{"formula": "hydroxylated α-Al2O3(0001), with 15.3 bridging OH per nm²", "case": "band of the rock of CH2 bonded to two C (mixed with the rock of CH3 bonded to C; one mode per cell) at the reacting site after the step O-H* + Ru(EtCp)2 → O-Ru(EtCp)* + EtCpH, 1.4 nm² cell", "xc": "r²SCAN+rVV10", "remark": "not checked against measurements; the product may have lower forms", "infrared intensity (per cell, field normal to the surface) [km/mol]": 3.0}
{"formula": "NH₂-functionalized (101) face of α-cristobalite SiO₂ (4.9 groups/nm²)", "case": "band of the Si-N stretch of NH2 bonded to Si (mixed with the motion of the slab's own bonds; 4 modes per cell) at the reacting site after the step N-H* + HfCl4 → N-HfCl3* + HCl, 1.6 nm² cell", "xc": "rev-vdW-DF2", "remark": "not checked against measurements; one of several forms of this termination; the product may have lower forms", "infrared intensity (per cell, field normal to the surface) [km/mol]": 62}
{"formula": "amorphous InGaZnO4 with 6.9 OH per nm²", "case": "band of the bend of OH bonded to Al and In (the higher in wavenumber of 2 such; one mode per cell) at the reacting site before the step O-H* + O-AlCl2* → (O)2AlCl* + HCl (earlier: AlCl3 monomer binds at O-H and loses Cl as HCl), 1.2 nm² cell", "xc": "rev-vdW-DF2", "remark": "not checked against measurements; one small patch, and a learned potential made the glass; other bonds also changed, which the equation doesn't show", "infrared intensity (per cell, field normal to the surface) [km/mol]": 6.6}
{"formula": "Si(001)-(2×1) with its outermost layer of Ge, otherwise H-terminated", "case": "band of the antisymmetric Ge-Si stretch of SiH2 bonded to two Ge (one mode per cell) at the reacting site before the step SiH2* → Si* + H2(g) (bridging the two atoms of one dimer (Ge and Ge)), 2.4 nm² cell", "xc": "PBEsol", "remark": "not checked against measurements; less sure, as it couples to atoms that were held", "infrared intensity (per cell, field normal to the surface) [km/mol]": 0.0}